First-principles data

Cl_O in amorphous In-Ga-Zn-O (In:Ga:Zn = 4:2:3), O site originally coordinated by three In at 2.07, 2.10 and 2.17 Å, Fermi level at the CBM, relative to ½Cl2 and ½O2 by DD-PBE0 (remark: a learned potential made the glass; not checked against measurements; one site in one model; the ion has left its site, so it's more like an interstitial near a neutral vacancy) → formation energy (charge -1) 2.24 eV
clean Si-Co-Si trilayer-terminated CoSi2(111), surface Co atom (bonded to 7 Si, and to C of the adsorbate; 0.3 Å below the adsorbate-free surface's top heavy atom) beside intact adsorbed CO, adsorbate coverage of 0.91 per nm² by r2SCAN+rVV10 → shortest bond length Co-Si 2.30 Å, longest bond length Co-Si 2.56 Å, bond length Co-C (to the adsorbate) 1.74 Å
tetragonal SnO2 (P42/mnm) with 4.17% of the Sn atoms replaced by P (1.1×10²¹ cm⁻³), periodic dopants in charge state q = 0, undoped lattice parameters from r2SCAN, w/o SOC by TASK on r2SCAN geometries (remark: the same calculation in HSE06 missed its lab check) → theoretical change in the band gap on doping (between the host-like band edges) -0.367 eV
the reaction CCCH2O* → CH2CC* + O* on Cu(111) by harmonic transition-state theory on r2SCAN+rVV10//rev-vdW-DF2 (remark: the same calculation in rev-vdW-DF2 missed its lab check on barriers) → log10 of the forward rate constant in s⁻¹ (200 °C) 4.2, log10 of the forward rate constant in s⁻¹ (300 °C) 5.8, log10 of the forward rate constant in s⁻¹ (400 °C) 7.0, log10 of the backward rate constant in s⁻¹ (300 °C, per site at unit coverages) 5.8